Simulation summary

Calculations on Na2PbNpS4 (space group P2/m) with r²SCAN yield a hole effective mass at 2° from the c* axis of 0.44 m0, a mh* (∥ b) of 1.7 m0 and a mh at 2° to [100] of 3.1 m0.